Simulation summary

Calculations on a neutral Mg vacancy (site 1 of 3) in Mg3CdSn2O6 in Pm (24-atom cell, from the pure elements) with DFT-LDA (remark: doubtful: it includes the strain energy of another functional's geometry) yield an E_form of 4.41 eV.
With HSE, we obtain for the (10-10) surface of Bi2AsTe in R-3m (7.8 Å film) (remark: doubtful: it includes the strain energy of another functional's geometry) a specific surface energy of 0.28 J m-2.
With HSE, we obtain for a Zr(Sc) center (site 1 of 3) in Sc6AlN7 in I4/mmm (16.7% Zr) a calculated E_gap (HOMO-LUMO) of 0.000 eV.
Calculations on a neutral Si vacancy (site 3 of 5) in GeSi11 in C222 (24-atom cell) with LAK yield a calculated E_gap (HOMO-LUMO) of 0.000 eV.
With optB88-vdW, we obtain for a neutral Sc-on-Zn antisite (next to 8 Sc, 3 Si and 3 Zn) in Sc4Zn3Si in R-3m (32-atom cell) a D(E) averaged from about 0.4 eV below to about 0.4 eV above E_F of 0.861 states/eV per atom.
With r²SCAN, we obtain for a V(C)^{0} center (site 2 of 2) in Hf7C3 in R-3m (30-atom cell) a D(E) averaged from about 0.4 eV below to about 0.4 eV above E_F of 0.596 states/eV per atom.
With HSE, we obtain for the (110) surface of VIr2Zn in P4/mmm (5.9 Å film) a calculated energy gap of 0.00 eV.
Calculations on the (010) surface of Cs2BaSn2S4 in C2/m (8.3 Å film) with HSE yield a conduction band minimum below the vacuum level of 1.69 eV.
Calculations on SnPS3 in R-3 with r2SCAN+rVV10 yield a harmonic mean of the directional hole effective masses of 0.681 m_e.
Calculations on Cu2CoTi3S8 in R-3m with HSE yield a max. atomic spin moment m_s of 0.873 μB.
Calculations on K2NaTiOF5 in I4mm with GGA-PBEsol yield a lattice constant a of 5.868 Å and a lattice constant c of 8.385 Å.
With r2SCAN+SOC, we obtain for an Al(Ag)^{0} center (site 3 of 3) in ordered SrAg2In1.5Al0.5 in P-4m2 (30-atom cell) a D(E) averaged from about 0.4 eV below to about 0.4 eV above E_F of 0.462 states/eV per atom.
Calculations on the (110) surface of TaNi2Al3 in P4/mmm (8.1 Å film) with HISS+SOC yield a D(E) averaged from about 0.2 eV below to about 0.2 eV above E_F of 0.439 states/eV per atom.
Calculations on CsIBrF in I4/mmm with HSE yield a mean atomic volume of 37.0 Å³ per atom.
Calculations on the (010) surface of MgCd2O3 in Cc (5.2 Å film) with r2SCAN+rVV10 yield a specific surface energy of 1.32 J m-2.
Calculations on the (001) surface of beta-potassium borohydride (9.8 Å film) with r²SCAN yield an ionization energy of 6.95 eV.
Calculations on a V(Pd)^{0} center (7-fold site) in Pd2Te3 in P-3m1 (30-atom cell, Te-rich) with TM (remark: doubtful: it includes the strain energy of another functional's geometry) yield an E_form of 0.34 eV.
Calculations on a Mg(Zn)^{0} center in a sheet of MgZnBi (24-atom cell, from the pure elements) with GGA-PBEsol yield an E_form of -0.12 eV.
With HSE03, we obtain for the (101) surface of Nb5Mo4 in I4/mmm (12.1 Å film) a work function φ of 3.73 eV.
Calculations on AgAuCuSn in P2_1/m with r²SCAN yield a D(E) averaged from about 0.2 eV below to about 0.2 eV above E_F of 0.279 states/eV per atom.
With LDA+SOC, we obtain for a Na(Pd) center in B2 PdAl (1 in 16) a substitution energy of 2.75 eV.
Calculations on a Bi(Nb) center in ordered NbW0.5Mo0.5Se4 in P-6m2 (1 in 6) with r²SCAN yield a D(E) averaged from about 0.4 eV below to about 0.4 eV above E_F of 0.320 states/eV per atom.
With r²SCAN, we obtain for the (101) surface of Ir8Pt in I4/mmm (10.4 Å film) a D(E) averaged from about 0.2 eV below to about 0.2 eV above E_F of 1.143 states/eV per atom.
Calculations on Hf3PtAl3Ge2 in P-62m with SevenNet-0 (machine-learned potential) yield an E_f of -0.74 eV atom⁻¹.
With HISS, we obtain for the (11-20) surface of O3-sodium titanium disulfide in R-3m (10.4 Å film) a D(E) averaged from about 0.2 eV below to about 0.2 eV above E_F of 0.205 states/eV per atom.
With GGA-PBEsol, we obtain for a Sc(Ag) center in tetragonal silver gallium sulfide (1 in 16) (remark: doubtful: the moment doesn't fit the electron count, so bands are partly filled on this k-mesh) a total magnetization of the cell of 1.75 μB and a max. atomic spin moment m_s of 0.544 μB.
Calculations on the (11-20) surface of LaCrAs2 in R-3m (4.0 Å film) with r²SCAN yield a specific surface energy of 0.96 J m-2.
With GGA-PBEsol, we obtain for the (11-20) surface of Co2NiCu3 in P3m1 (3.7 Å film) a specific surface energy of 2.35 J m-2.
With r2SCAN+rVV10, we obtain for La5NS4 in I4/mmm an E_f of -2.28 eV atom⁻¹.
Calculations on the (11-20) surface of BaZn2Sb2 in P-3m1 (6.8 Å film) with GGA-PBEsol yield a specific surface energy of 0.47 J m-2.
With v2-sregTM, we obtain for the (001) surface of K2RuBr6 in C2/m (11.8 Å film) a conduction band minimum below the vacuum level of 5.52 eV.
With GGA-PBEsol, we obtain for a Mn(Co) center in FeCoHfSi2 in I-4m2 (1 in 5) a substitution energy of 0.75 eV.